Task: estimate the HISS result for the InGaSSe (100) surface in Pmn2₁ (5.8 Å thick layer).
Answer: electron affinity 4.9 eV

Task: estimate the PBEsol result for the KCd₂F₅ (100) surface in Immm (3.5 Å thick layer).
Answer: electron affinity 3.3 eV

Q: What does AM05 give for the Sr₃SeTe₂ (100) surface in Immm (9.1 Å thick layer)?
A: The electron affinity is 1.8 eV.

Q: What does PBEsol give for the (110) surface of Pb2HgO2Cl2 in C2/m (11.0 Å film)?
A: The electron affinity is 3.7 eV.

Q: What does PBEsol give for the AuO (001) surface in C2/c (5.1 Å thick layer)?
A: The electron affinity is 6.0 eV.

Task: estimate the PBEsol result for the LiAuS₂ (100) surface in C2/m (13.4 Å thick layer).
Answer: electron affinity 5.5 eV

Q: What does GAM give for the (100) surface of Sc2S2Se in Immm (14.9 Å film)?
A: The electron affinity is 3.9 eV.

Q: What does GAM give for the Li₂CaAg₂As₂ (10-11) surface in R-3m (11.2 Å thick layer)?
A: The electron affinity is 3.4 eV.

Task: estimate the HSE06+D3 result for a sheet of Sb2SSe2 in R3m (3 layers) (remark: doubtful).
Answer: electron affinity 5.7 eV

Q: What does HSE06 give for the (010) surface of RuSbAs in P21/c (12.8 Å film)?
A: The electron affinity is 4.6 eV.

Task: estimate the HSE06 result for the CsClF₆ (11-20) surface in R-3m (5.7 Å thick layer).
Answer: electron affinity 4.1 eV

Q: What does PBEsol give for the ordered Ge₀.₂₅Si₀.₇₅ (001) surface in Pmmn (hydrogen-terminated film, 16.4 Å thick)?
A: The electron affinity is 3.9 eV.